compound; symmetry; method; remark; result; experiment
CuMn2Se4; C2/m; LDA; doubtful: it includes the strain energy of another functional's geometry; formation enthalpy -0.2 eV per atom; -
CdS; P3m1; SG4; -; electron effective mass 0.12 mₑ; CdS (P63mc): electron mass 0.2 m_e (0 K)